Task: estimate the DFT (r2SCAN) result for Au3Zn4 [R-3m].
Answer: states at Fermi level with spin-orbit coupling 0.27 per eV per atom

Task: estimate the DFT (r2SCAN) result for Mg4InGa3 [P4/mmm].
Answer: permittivity at 633 nm (ε1) -21 and permittivity at 633 nm (ε2) 2.4

Task: estimate the r²SCAN+rVV10 shifted to the HSE06 gap result for C3H7NO5 [P21/c].
Answer: onset of direct absorption at 1 per μm 6.60 eV, computed onset above band gap 0.04 eV, onset of direct absorption at 10 per μm 6.81 eV, direct absorption at 589 nm 0.00 per μm and efficiency of an ideal solar cell 0.5 μm thick by direct absorption 0.0 %

Q: What does DFT (r2SCAN) give for Sc2Au4ZnSn [R-3m]?
A: The interband ε2 (3 eV) is 11 and the interband ε2 (5 eV) is 7.4.